When an In atom (bonded to 6 O at 2.09 to 2.45 Å) in a-InGaZnO4 obtained at a quenching rate of 270 K ps⁻¹ (defect-free quenched configuration #4) is calculated with HSE06 on r2SCAN geometries (remark: such values missed their lab check, which had only other elements; a learned potential made the glass), the quadrupole coupling C_Q of ¹¹⁵In is 192 MHz.